First-principles data

According to detailed balance with unit sticking on rev-vdW-DF2, TaCl3 on Al-terminated Al3Ta(110) (remark: this method missed its lab check on binding energies) has a log10 of the desorption rate constant in s⁻¹ at 200 °C of -24.5, a log10 of the desorption rate constant in s⁻¹ at 300 °C of -17.3 and a log10 of the desorption rate constant in s⁻¹ at 400 °C of -12.3. According to PBEsol, Sc solute atom at the [0001]-tilt Σ7 (21-30) symmetric GB in hexagonal close-packed Ru (solute concentration at the boundary of 1 atom/0.61 nm²) (remark: the same calculation in r2SCAN missed its lab check) has a ΔE_seg for the most stable segregation site, bulk Ru substitutional reference (negative = attractive) of -2.11 eV. According to DD-PBE0 on r2SCAN geometries, copper interstitial in amorphous La2O3 (ensemble mean over amorphous models, lowest-energy site in each) (remark: not checked against measurements; a learned potential made the glass; a charge between them is left out, as it didn't stay on the guest) has a (-1/+1) thermodynamic transition level above the valence band edge of 3.91 eV. At the B3LYP-D4/C-PCM with no outer waters level, the aqueous species Pd(C6H4N3)(H2O)3⁺ (square planar, singlet, ligand bound by 1 ring N; ligand, in any protonation state: benzotriazole) shows a highest normal-mode frequency (harmonic) of 3788 cm⁻¹.